Computed values

Within DFT (r2SCAN), Al₅Ca₄ (P6₃/mmc) (remark: metallic, and in good metals electrons carry most of the heat) is found to have a bulk modulus divided by modulus of rigidity of 1.60, a longitudinal sound velocity of 6.08 km/s, a shear-wave speed c_s of 3.55 km/s, an average sound speed v_avg of 3.94 km/s, a Debye temp. of 400 K and a minimum phonon thermal conductivity of 0.85 W/m·K.